Compound, Symmetry, System, Method, Valence-band deformation potential [eV]
pseudobrookite magnesium dititanate, -, -, "strained cells' levels (r²SCAN, without spin-orbit coupling)", 2.3
PN₂H (phosphorus nitride imide), #19, -, "strained cells' levels (r²SCAN, without spin-orbit coupling)", 1.0
CuBSeS, #9, "temperature: 600, bands: hse06, carriers: holes, doping: 19", "strained cells' levels (r²SCAN, without spin-orbit coupling)", 1.7
Sr₃ThSe₇, #44, -, "strained cells' levels (r²SCAN, without spin-orbit coupling)", 1.1
Cd₄ZnTe₅, #160, -, "strained cells' levels (r²SCAN, without spin-orbit coupling)", 2.1
Mg₂HgCdS₄, #121, -, "strained cells' levels (r²SCAN, without spin-orbit coupling)", 0.9
HgZn₄Se₅, #160, -, "strained cells' levels (r²SCAN, without spin-orbit coupling)", 3.1
Bi₄Te₃S₃, #160, -, "strained cells' levels (r²SCAN, without spin-orbit coupling)", 3.4
rhombohedral dibismuth tritelluride, #166, -, "strained cells' levels (r²SCAN, without spin-orbit coupling)", 4.0
rock-salt strontium monoselenide, -, -, "strained cells' levels (r²SCAN, without spin-orbit coupling)", 1.7
GaCl₂ (digallium tetrachloride), #52, -, "strained cells' levels (r²SCAN, without spin-orbit coupling)", 4.1
CuAu-type InGaAs₂, -, -, "strained cells' levels (r²SCAN, without spin-orbit coupling)", 2.8
Mg2Si, Fm-3m, -, "strained cells' levels (r²SCAN, without spin-orbit coupling)", 2.7
Li₂HgSnTe₄, #121, -, "strained cells' levels (r²SCAN, without spin-orbit coupling)", 1.2
CoScTe, #216, -, "strained cells' levels (r²SCAN, without spin-orbit coupling)", 2.2
ZB indium monophosphide, -, "temperature: 600, bands: hse06, carriers: holes, doping: 19", "strained cells' levels (r²SCAN, without spin-orbit coupling)", 1.9